DD-PBE0 on HSE06 geometries gives Mo on Si's site in 3C-SiC (F-43m) (3C polytype, charge 0, spin 1, about Td symmetry, nucleus: Si with 4 C at 1.88 to 1.89 Å, 6.17 Å from the atom with the most spin, mean of 12 alike) (remark: the isotropic part lacks core polarization) a Si-29 contact hyperfine constant of -1.02 MHz and an A_dip(²⁹Si) (A∥ = A_iso + 2A_dip) of -0.07 MHz.
HSE06 (relaxed in HSE06) predicts that a-In-Sn-O (In:Sn = 1:1) containing an H_i defect (remark: a learned potential made the glass; not checked against measurements; leaves out levels buried in the valence band; some of its traps are shallow in r2SCAN, and may ionise in a larger cell) has a σ(ε_KS) of the filled defect level over sites, charge -1, OH group with two trapped electrons nearby of 0.25 eV.